Computed values

Crystal	Symmetry	Case	Functional	Remark	Result
amorphous 1:1:4 indium-gallium-zinc oxide	-	O atom (bonded to 1 In, 1 Ga and 2 Zn; to 1 In and 2 Zn without the defect; 2.93 Å from the defect) at interstitial H (charge -1; as H on metal; nearest metals Zn at 1.6 Å, Zn at 1.7 Å, Zn at 2.9 Å, Ga at 3.2 Å and In at 3.5 Å)	r2SCAN	not checked against measurements; a learned potential made the glass; usually not the lowest form at this charge; includes a lasting rearrangement of the glass; without the cell's charged background, about 0.2 eV higher per unit of positive charge; with the core hole its sign may differ	initial-state chemical shift of the O 1s binding energy from its mean in the defect-free film 0.20 eV; change in the atom's initial-state O 1s binding energy on introducing the defect 0.75 eV
the gas-phase silylation SnCl4 + SiH4 → Sn(SiH3)Cl3 + HCl	-	-	ωB97X-D3(BJ)	-	Δ‡S at 298 K and 1 bar (singlet PES, referenced to separated reactants) -123.5 J/(mol K); vibrational zero-point component of Δ‡H on the singlet PES referenced to the separated reactants -4.1 kJ/mol
gas-phase reaction [Mo(OEt)5]2 → 2 Mo(OEt)5	-	-	a collision-limit estimate on r2SCAN-D4//PBE0-D3(BJ)	not checked against measurements; a ground state's spin is unsure	upper bound on log10(k∞/s⁻¹) at 200 °C 7.8; upper bound on log10(k∞/s⁻¹) at 300 °C 10.2; upper bound on log10(k∞/s⁻¹) at 400 °C 11.8
gas-phase CrO2(OH)2 fragmenting into CrO(OH)2 and atomic oxygen	-	-	ωB97M-V//ωB97X-D3(BJ)	not checked against measurements; unsure, as CCSD(T) disagrees; the double hybrid and the other functionals disagree	BDE(0 K) 3.83 eV
reaction WOF4(g) + 5 SiH4(g) → WSi2(s) + 2 SiF2(g) + SiO(g) + 10 H2(g)	-	-	ωB97M-V with measured sublimation enthalpies and rev-vdW-DF2's formation energy of the solid	this method missed its lab check	change in enthalpy on reaction, ΔH, at 298 K -1.17 eV
bare Si(100), with buckled dimers (p(2×2))	-	C atom (bonded to 3 H and N; one of 4 alike) of intact adsorbed SiH2(NMe2)2, coverage 0.85 per nm²	r2SCAN+rVV10	partly dissociated, with a bond stretched by over 18%	d(C–H) 1.09 angstrom; d(C–N) 1.48 angstrom; perpendicular height above the outermost heavy atom of the adsorbate-free substrate 2.5 angstrom
O vacancy with 2 added H atoms near the amorphous Al2O3/amorphous InGaZnO4 interface	-	a-Al2O3 side of interface 1, d = 5.1 Å	r2SCAN	one site in one model; shallow levels aren't counted; the passivant doesn't stay bonded at the defect	stable charge state at the a-InGaZnO4 VBM 4 e; stable defect charge for the Fermi level at the bottom of the conduction band of amorphous InGaZnO4 2 e
amorphous InGaZnO4 generated with a cooling rate of 3 K/ps	-	96 O atoms, quenched sample no. 1, free of defects	r2SCAN	not checked against measurements; a learned potential made the glass	site-to-site standard deviation of the initial-state oxygen 1s core-level shift 0.35 eV; min. O 1s ΔEB (initial state, vs. mean) -0.92 eV; ΔBE_max(O 1s) (initial-state approximation, referenced to the site average) 0.87 eV
Mn substituting for Al at the (211) twin boundary in θ-CuAl2	-	substituting for Al 1.3 Å from the boundary plane, one solute atom per 0.74 nm²	r2SCAN	not checked against measurements	E_seg relative to a substitutional site in bulk CuAl2 (negative if bound) -0.17 eV
the reaction COOH* → CO2* + H* on W(110)	-	-	r2SCAN+rVV10//rev-vdW-DF2	not checked against measurements	energy change of the surface reaction, each species adsorbed on its own -0.95 eV
reaction dmpd* → CH3C(CH)CHC(CH2)CH3* + H* on Ru(0001)	-	dmpd: 2,4-dimethylpentadienyl	harmonic transition-state theory on optB88-vdW//rev-vdW-DF2	the same calculation in rev-vdW-DF2 missed its lab check on barriers	log10(k1/s⁻¹), forward step, T = 200 °C 10.1; log10(k1/s⁻¹), forward step, T = 300 °C 10.6; log10(k1/s⁻¹), forward step, T = 400 °C 11.0; log₁₀(k_−1/s⁻¹), reverse step, per site with θ = 1 for each reacting adsorbate, T = 300 °C 6.6
amorphous SiO2 with 4.1 OH groups/nm²	-	C atom (in C3H7ClSi; bonded to 3 H and C) of the adsorbed product of the step O-H* + O-Si(nPr)Cl2* → (O)2Si(nPr)Cl* + HCl (earlier: Si(nPr)Cl3 binds at O-H and loses Cl as HCl), adsorption density 0.69 nm⁻²	r2SCAN ΔSCF on r2SCAN+rVV10 geometries	its lab check passed, but had no case like this; one small patch, and a learned potential made the glass; the surface is metastable, as it has a lower form; the product may have lower forms	EB(C 1s) (adsorbate-free surface E_vac = 0, calibrated to one experimental line) 290.35 eV
lone Cu ad-atom on Al(110)	-	-	transition-state theory on PBEsol with r2SCAN+rVV10's prefactor	the same calculation in r2SCAN+rVV10 missed its lab check on barriers; the adatom is metastable, as it's lower once it enters or rearranges the surface	site-to-site jump frequency per path along the second-easiest direction at 25 °C 2e-08 s⁻¹; site-to-site jump frequency per path along the second-easiest direction at 100 °C 0.00025 s⁻¹; site-to-site jump frequency per path along the second-easiest direction at 250 °C 11 s⁻¹; site-to-site jump frequency per path along the second-easiest direction at 400 °C 4300 s⁻¹
CH3F adsorbed on the hydroxylated anatase TiO2 (001) surface (4.7 terminal OH nm⁻²)	-	not dissociated, surface concentration 0.78E14 cm-2	RPBE-D3//r2SCAN+rVV10	not checked against measurements; the real surface's reconstruction is left out	electronic adsorption energy ΔE_ads, exothermic negative -0.36 eV
freestanding ZnO thin film with (100) surfaces and 6 cation layers derived from the Fm-3m rocksalt structure	-	clean surface	one-shot HSE06 on r2SCAN+rVV10 orbitals and geometries	not checked against measurements; the k-mesh can miss a band edge	mean electron affinity χ of the two faces, referenced to the bulk conduction band minimum 3.54 eV
Al2O3 in the amorphous state	-	reaction Al-O + HCl → Al-Cl + H-O of one molecule with one Al-O bond, bond selected as typical, Al–O distance 1.79 Å, first shell of 4 O for the attacked Al and 3 Al for the leaving O, Al–O–Al angles involving the bond 125°, 134°	r2SCAN+rVV10	this method missed its lab check on reaction energies; a learned potential made the glass; other bonds change too; the search is unsure in glasses with a metal; the molecule falls apart with no barrier	free energy change of the reaction at 25 °C with every gaseous species at 1 bar 2.78 eV; free energy change of the reaction at 400 °C with every gaseous species at 1 bar 3.40 eV; free energy change of the reaction at 900 °C with every gaseous species at 1 bar 4.22 eV
gas-phase dissociative attachment (e + Ti(SH)2 → SH + Ti(SH)⁻)	-	-	r2SCAN-D4//ωB97X-D3(BJ)	not checked against measurements	thermodynamic threshold (T = 0 K) 2.90 eV
ion-pair production in the gas phase (e + SiH(NSi2H6) → Si(NSi2H6)⁺ + H⁻ + e)	-	-	PBE0-D3(BJ)//ωB97X-D3(BJ)	not checked against measurements	thermodynamic threshold (T = 0 K) 8.88 eV
HF + SiF3(SiH3) reaction yielding SiF4 + SiH4 in water	-	purely implicit solvation in pure water, undissociated molecules at 1 M	PBE0-D3(BJ)/SMD//B3LYP-D4	checked against only a few measurements; the continuum hydrates HF too weakly	Gibbs free energy of reaction at 25 °C -113.3 kJ/mol
an isolated pair of neutral Cl and Rb atoms	-	lowest electronic state found, relative to the separate atoms	scalar-relativistic PBE0	not checked against measurements	two-body interaction energy at 0.5 Å separation 1220.9 eV; two-body interaction energy at 0.6 Å separation 694.1 eV; two-body interaction energy at 0.7 Å separation 433.3 eV; two-body interaction energy at 0.8 Å separation 285.4 eV; two-body interaction energy at 0.9 Å separation 191.9 eV; two-body interaction energy at 1 Å separation 128.8 eV
hydroxylated m-ZrO2(-111) at a bridging OH coverage of 4.5 nm⁻²	-	surface Zr atom (bonded to 6 O, and to N of the adsorbate; 1.5 Å below the adsorbate-free surface's top heavy atom; one of 2 alike) beside the adsorbed product of the step O-Zr(NMe2)3* + O3 → O-Zr(NMe2)2(NMeCH2-OOOH)* (earlier: Zr(NMe2)4 binds at O-H and loses NMe2 as HNMe2), adsorption density 0.75 nm⁻²	r2SCAN on r2SCAN+rVV10 geometries	the product may have lower forms	ground-state QTAIM charge of Zr 2.65 e; final-state Bader charge of Zr, including the core-hole charge 2.68 e; spread of initial-state Zr 3d5/2 binding-energy shifts over like sites (maximum minus minimum) 0.26 eV
Ta(NH)I* → Ta(HI)N* on the N-terminated ε-TaN(10-11) surface	-	-	rev-vdW-DF2	this method missed its lab check; only an estimate, as no saddle converged	activation energy from the adsorbed reactant 2.55 eV
the gas-phase ligand exchange TiBr4 + AlH(CH3)2 → TiHBr3 + Al(CH3)2Br	-	-	PBE0-D3(BJ)//ωB97X-D3(BJ)	not checked against measurements	ΔHr(T = 298 K) 5.9 kJ/mol
HfZrO4	P21	H on O's site, an ordered alloy, on the 2a site with 2 Zr + 1 Hf + 1 O neighbours at a mean 2.21 Å	HSE06	the carriers may be the host's own; the host's gap may be too narrow; this method missed its lab check	(+/-) transition level above the valence band 4.97 eV; (+/-) transition level below the conduction band 0.77 eV